Ge2Ga2S5 in P-3m1, #164 was studied in TM, where its DOS within ~0.2 eV of E_F equals 0.106 states/eV per atom.
In2PbMnCl6 in R-3 was studied in r2SCANh, where its maximum spin magnetic moment on a single atom equals 4.546 μB.
K2HfHF5 in Amm2, #38 was studied in DFT-HSE06 (remark: doubtful: two programs disagree under PBEsol), where its d_min(F–first shell) equals 2.059 Å.
iron digermanide (FeGe2) in P4/mmm, #123 (no spin) was studied in WC (remark: doubtful: it includes the strain energy of another functional's geometry), where its energy relative to the ferromagnetically initialized state equals 2.31 meV per Fe atom.